DFT results

## Zr2RuZn (space group P4/mmm)
PBEsol results
mean atomic volume: 17.4 Å3/atom

## SrMgAg5 (space group #119)
r2SCAN results
mean atomic volume: 20.7 Å3/atom

## Sr2Pd2Ga (space group #71), (100)-oriented surface, film 4.3 angstroms in thickness
rMGGAC results
WF: 2.41 eV

## Sc5SeS5 (space group #2), substitutional aluminum on the scandium site (site 2 of 3), 1 out of 15
r2SCAN results
near-Fermi-level density of states (DOS, window half-width ≈ 0.4 eV): 0.382 states/eV per atom

## Fe3Ge (space group Pm-3m), Sc substituting for Fe, 1 in 24
PBEsol results
remark: doubtful
substitution energy E_sub: 0.02 eV

## LiLuTe2 (space group #164)
PBEsol results
mean atomic volume: 26.3 Å3/atom

## ordered Sn0.375Si0.625 (space group #121), substitutional indium on the tin site (site 2 of 2), 1 out of 15
r2SCAN+SOC results
calculated maximum bandgap in the neighbourhood of the Fermi energy: 0.637 eV
calculated energy separation between the highest filled and lowest empty states: 0.000 eV

## Be2HgZnS4 (space group #8)
r2SCAN+rVV10 results
calculated maximum bandgap in the neighbourhood of the Fermi energy: 2.162 eV
calculated energy separation between the highest filled and lowest empty states: 2.162 eV